gaseous MoOI2⁻, doublet, anion of: diiodooxomolybdenum
functional: ωB97X-D3(BJ)
internuclear separation R(Mo–O): 1.650 angstrom
distance between the central Mo atom and a coordinating I atom: 2.657 angstrom
iodine–molybdenum–iodine angle: 125 °
angle I-Mo-O: 117 °

the gas-phase reaction La(SiH3)3 → La(SiH3)2 + SiH3
functional: ωB97M-V//PBE0-D3(BJ)
remark: not checked against measurements
bond dissociation enthalpy, ΔH_298: 225.2 kJ mol⁻¹
G(products) − G(reactants) at 298 K and 1 bar: 186 kJ mol⁻¹
G(products) − G(reactants) at 500 K and 1 bar: 158 kJ mol⁻¹
G(products) − G(reactants) at 700 K and 1 bar: 129 kJ mol⁻¹

Sn in place of one Si atom in the top plane of the Si-terminated MnP-type RhSi(011) surface, axis convention b < a < c
functional: RPBE on rescaled rev-vdW-DF2 geometries
remark: the same calculation in rev-vdW-DF2 missed its lab check on pure metals
energy change on replacing one silicon atom with tin (source: solid α-tin, sink: solid silicon): 0.31 eV
ΔE_seg (this site minus the equivalent site at 4.2 Å depth): -1.33 eV

bare rutile SnO2(110), ordered monolayer of the thiol C4H10S (R-SH → RS* + H*, R = butyl, H* on a surface anion)
functional: r²SCAN+rVV10 on rev-vdW-DF2 geometries
remark: not checked against measurements; sensitive to the slab's thickness; a small difference, which magnifies errors; at one density or more, the slab's gap closes, so charge may pass between its sides
ΔE_rxn per additional molecule for a coverage change from 3.11 to 4.66 nm⁻² (exothermic if negative): -0.6 eV

benzotriazole adsorbed on bare C54-TiSi2(001), non-dissociative adsorption, θ = 0.64 nm⁻²
functional: r²SCAN+rVV10
remark: the thin slab distorts; the surface is metastable, as it has a lower form
shortest bond from adsorbate N to surface Ti: 2.16 angstrom
shortest bond from adsorbate N to surface Si: 1.86 angstrom
largest Δr(N–N) upon adsorption: 0.152 angstrom
largest Δd(C-N) on adsorption: 0.075 angstrom
largest Δr(C–C) upon adsorption: -0.019 angstrom

[Hf(C10H12N2O8)(H2O)2](aq), dodecahedral, singlet, ligand bound by 2 amine N and 4 carboxyl O; ligand, in any protonation state: ethylenediaminetetraacetate
functional: B3LYP-D4/C-PCM with no outer waters
shortest Hf–O bond distance to the ligand's carboxyl O: 2.116 angstrom
longest bond distance between Hf and a carboxyl O of the ligand: 2.143 angstrom
Hf–N_amine bond distance: 2.459 angstrom
d_min(Hf–OH2): 2.310 angstrom
maximum Hf–O distance to coordinated water: 2.316 angstrom

dissociation of adsorbed CH2CHCH into CHCHCH* and H* on Si-terminated TaSi2(10-12)
functional: harmonic transition-state theory on RPBE//rev-vdW-DF2
log10(k_f/s⁻¹) at 200 °C: 6.1
log10(k_f/s⁻¹) at 300 °C: 7.3
log10(k_f/s⁻¹) at 400 °C: 8.1
log10(k_rev/s⁻¹) at 300 °C, per site at unit coverages: 3.9

gaseous disilazane, Si atom (bonded to 3 H and N; one of 2 alike), molecule in vacuo
functional: r²SCAN+rVV10
shortest Si–H bond length: 1.48 angstrom
max. Si-H bond distance: 1.49 angstrom
bond distance R(Si–N): 1.72 angstrom